product complex of the gas-phase ligand exchange Ni(tmeda)Cl2 + AlH3 → NiH(tmeda)Cl + AlH2Cl, triplet; tmeda: tetramethylethylenediamine; ωB97X-D3(BJ); separation of the aluminum and chlorine atoms between which the reaction forms a bond: 2.13 Å; Mayer bond order of the Al–Cl bond formed in the reaction: 1.04
gas-phase dissociative ionization e⁻ + MoCl3(NCMe)2 → MoCl2(NCMe)2⁺ + Cl + 2 e⁻, NCMe: acetonitrile; ωB97M-V//ωB97X-D3(BJ) (remark: not checked against measurements); thermochemical threshold at 0 K: 9.62 eV
the second intermediate in the aqueous cleavage of the Si-N bond of Si(NH2)3-NHSi(OH)3 (a cluster model of silicon nitride) by F⁻, 3 further explicit waters, etchant at 1 mol/L, associative path; at this point: adduct; B3LYP-D4/C-PCM; distance between the central Si and the leaving N: 1.754 Å; new-bond length d(Si–F): 1.737 Å; angle of the new bond relative to the bond to the leaving group: 92 °
loss of one H atom from adsorbed CH3C(O)O to the Ir(111) surface, leaving CH2C(O)O* and H*, at an oxygen precoverage of 9.7 atoms per nm², A = 1.03 nm²; r2SCAN+rVV10//rev-vdW-DF2 (remark: the same calculation in rev-vdW-DF2 missed its lab check on clean surfaces' barriers; the layer rearranges into a higher form than its reference, and a lower one may exist; the barrier may be too high, as the path starts above the reactants' lowest state; the search may have missed a lower arrangement of the layer); forward barrier Ea,fwd, referenced to the adsorbed reactant: 2.04 eV; reverse reaction barrier with respect to separately adsorbed products: 0.93 eV
a-HfO2 overlayer on an a-InGa3Zn2O8 underlayer, interface no. 1; r2SCAN (remark: one small model of the interface; the same calculation in HSE06 missed its lab check); valence-band-edge difference, amorphous InGa3Zn2O8 minus amorphous HfO2: -0.45 eV; ΔEC = EC(a-HfO2) − EC(a-InGa3Zn2O8): 3.19 eV
thermal atomic layer deposition of ruthenium from Ru(acac)2(CO)2 and H2 on the Ru(10-15) surface, doses: 10 Pa for 2 s then 100 Pa for 10 s, with 5 s purges, acac: acetylacetonate; a mean-field microkinetic model on r2SCAN+rVV10//rev-vdW-DF2 (worse than guessing on published processes) (remark: this model missed its lab check; every site acts as a step edge in the model; the precursor already loosens a ligand as it lands; the model has no sink for the precursor's carbon, so any that stays limits growth; self-limited growth, with solid C favoured); net Ru GPC at 300 °C: 0.31 atoms/nm²; net Ru GPC at 400 °C: 0.24 atoms/nm²
the reaction Al(Me-amd)Cl* → AlCl* + Me-amd* on Al/Co-terminated CoAl(110), Me-amd: N,N'-dimethylacetamidinate; optB88-vdW//rev-vdW-DF2 (remark: this method puts whole depositions too far uphill); reaction energy with each species adsorbed separately: 0.05 eV
reaction [MoOF3(OH)(H2O)](aq) ⇌ [MoO2F3(H2O)]⁻(aq) + H⁺(aq); ωB97M-V/SMD//B3LYP-D4 with no outer waters and a literature proton hydration energy (remark: this method missed its lab check; the method's mean absolute error on like measurements is 4.1 log units); −log Ka at 25 °C: -9.0; standard molar Gibbs energy of reaction at 25 °C: -51.6 kJ/mol
amorphous phase of In-Ga-Zn-O with 2:1:1 cation stoichiometry, O atom (bonded to 2 In and 1 Zn; to 3 In without the defect; 2.83 Å from the defect) at an O vacancy holding two H (charge 0; as two H on metals; the missing O was bonded to 4 In; nearest metals In at 1.9 Å, In at 2.4 Å, In at 2.6 Å, In at 3.5 Å and In at 3.6 Å); LAK on r2SCAN geometries (remark: such values missed their lab check; a learned potential made the glass; includes a lasting rearrangement of the glass); ¹⁷O quadrupole coupling constant (C_Q): 3.81 MHz
Zn in place of one Ir atom 0.6 Å below the Si-terminated IrSi(011) surface, axes b < a < c; RPBE on rescaled rev-vdW-DF2 geometries (remark: the same calculation in rev-vdW-DF2 missed its lab check on pure metals; reference state: a whole plane shifted sideways, so it may depend on the slab's size); energy of segregation from the corresponding site 3.5 Å deep to this site (negative if favorable): -0.13 eV
amorphous InGaZnO4 with a low mass density of 5.24 g cm⁻³, Ga atom (bonded to 4 O; 3.91 Å from the defect) at an O vacancy (charge +2; the missing O was bonded to 1 Ga and 2 Zn; nearest metals Zn at 2.1 Å, Zn at 3.1 Å, Zn at 3.3 Å, Zn at 3.4 Å and In at 3.4 Å); r2SCAN (remark: such values missed their lab check; a learned potential made the glass; includes a lasting rearrangement of the glass); ⁷¹Ga C_Q: 24.1 MHz; ηQ: 0.70
Mo(C6H6)(CO)* dissociation into Mo(CO)* and C6H6* on Mo(110); RPBE//rev-vdW-DF2 (remark: close to its periodic image, so may depend on the cell's size); forward barrier Ea,fwd, referenced to the adsorbed reactant: 0.66 eV
hydrogenated amorphous silicon, with 10% H (modelled as H12Si108), reaction Si-Si + NH3 → Si-NH2 + H-Si of one molecule with one Si-Si bond, at one 2.33 Å bond picked as typical, with the attacked Si bonded to 4 Si, and the leaving Si to 4 Si at angles of 98°, 99° and 102° to the bond, in the product; r2SCAN+rVV10 (remark: a learned potential made the glass; other bonds change too); Si–Si distance between the attacked center and the leaving atom: 3.36 Å; distance between the attacked Si and the N of the molecule: 1.81 Å; distance of the transferred hydrogen atom from the molecule's nitrogen atom: 3.48 Å; distance d(Si–H) between the leaving and transferred atoms: 1.54 Å
adsorbed Si(CH3)3 on W(110); optB88-vdW//rev-vdW-DF2 (remark: the same calculation in rev-vdW-DF2 missed its lab check); formation energy taking CH4(g), SiH4(g) and H2(g) as reference states: -0.43 eV
B4 ZnO, Re substituting for Zn; HSE06 (remark: spin-orbit coupling matters here, and is left out; less sure for a partly filled d or f shell; the host's gap may be too narrow); charge-state transition level (+3/+2) referenced to the VBM: 1.93 eV; charge-state transition level (+3/+2) under the CBM: 0.62 eV
2×1-reconstructed Si(100) slab with both atoms of every dimer singly H-terminated, B atom (in B2H5; bonded to 3 H and B, and to Si of the surface) of the adsorbed product of the step Si-H* + B2H6 → Si-B2H5* + H2, adsorption density 0.85 nm⁻²; r2SCAN ΔSCF on r2SCAN+rVV10 geometries (remark: not checked against measurements; the product may have lower forms); B 1s chemical shift in the initial-state approximation, referenced to boron bonded to 4 H and one B in the free B2H6 molecule: 0.48 eV
amorphous Ga-Zn mixed oxide with a molar Ga-to-Zn ratio of 1:2, O atom (neighbours Ga at 1.83 Å (which has 4 O), Ga at 1.94 Å (5 O), Zn at 2.05 Å (5 O); H at 2.29 Å; 2.29 Å from the defect) at interstitial H (charge 0; as H on metal; nearest metals Zn at 1.7 Å, Ga at 1.9 Å, Ga at 2.7 Å, Zn at 2.9 Å and Ga at 2.9 Å); LAK on r2SCAN geometries (remark: a learned potential made the glass; the structure isn't a minimum in HSE06; this form is never the stable one in HSE06); isotropic hyperfine interaction constant of the ¹⁷O nucleus: -34.2 MHz; principal ¹⁷O HFCC (smallest in magnitude): -14.1 MHz; intermediate-magnitude ¹⁷O A-tensor principal component: -14.5 MHz; ¹⁷O hyperfine coupling Azz (largest-magnitude principal value): -74.0 MHz
hydroxylated (0001) slab of hexagonal La2O3 bearing 10.0 OH per square nanometer of surface, reaction O-HfCl3* + H2O → O-HfCl2(OH)* + HCl (co-reactant's ligand exchange; following O-H* + HfCl4 → O-HfCl3* + HCl; the grafted Hf is bonded to one O and two OH of the surface), surface supercell of 1.20 nm²; transition-state theory on RPBE//r2SCAN+rVV10 (remark: r2SCAN+rVV10 missed its lab check on barriers; a higher saddle may lie on the way; a lower path may exist; the barrier may be largely the molecule's release from another site); log10 of the surface reaction rate constant in s⁻¹, starting from the adsorbed state, at 400 °C: 2.3
ZrO2 (polar orthorhombic, No. 29) doped with Gd and Ta on 3.12% and 3.12% of the cation sites respectively, stress-free, one Zr30GdTaO64 SQS, homogeneous ferroelectric reversal along the tetragonal-mediated path; LDA (remark: not checked against measurements); polarization switching barrier: 35.8 meV per formula unit; ΔE between final and initial polarization states, E_final − E_initial, with dopants kept on their original sites: -2.2 meV per formula unit; Ps = ΔP/2 along the c axis: 56.1 μC/cm²
one added water molecule (whole or as two hydroxyls) in amorphous In-Ga oxide (In:Ga = 3:1), Fermi level at the conduction band minimum, against water vapour; HSE06 (remark: a learned potential made the glass; not checked against measurements, and a related check on crystals missed; without dispersion); standard deviation over sites beside voids of the formation energy (charge 0, as two hydroxyls): 0.32 eV; standard deviation over sites beside voids of the formation energy (charge 0, as a whole molecule): 0.26 eV
gaseous TaF2⁺, triplet, cation of: tantalum difluoride; B2GP-PLYP-D3(BJ)//ωB97X-D3(BJ) (remark: the singlet is spin-contaminated, so the true gap is probably about twice this); E(singlet) − E(triplet): 0.21 eV
SiF3CH3/t-WSi2(112) (Si-terminated); detailed balance with unit sticking on rev-vdW-DF2 (remark: this method missed its lab check on binding energies); log10 of the desorption rate constant in s⁻¹ at 200 °C: 12.9; log10 of the desorption rate constant in s⁻¹ at 300 °C: 13.2; log10 of the desorption rate constant in s⁻¹ at 400 °C: 13.4
cubic InP in #216, Ga substituting for P, overall spin moment 3 μB when the defect charge is +1, 2 μB when it is 0; r2SCAN + one-dimensional multiphonon theory with HSE06 coupling (remark: the same atoms are lower as another defect; the spin is unsure; from an extrapolated curve; other routes probably dominate; such values missed their lab check badly, and real capture can be far faster); electron capture cross-section σn at 300 K via direct multiphonon emission, defect charge q = +1 before capture: 3.2e-20 cm²
monoclinic HfO2 in P21/c, interstitial H next to interstitial N, net spin 1 μB at charge -1 and 0 μB at charge -2, in a metastable form at charge -2; HSE06 (remark: one charge is never the lowest (negative U); the same atoms are lower as another defect; the host also self-traps holes; such energies were too low in their lab check); vertical optical emission energy, defect to valence band, charge -2 before capture: 1.29 eV; vertical absorption energy for exciting a valence band electron to the defect at charge -1: 4.58 eV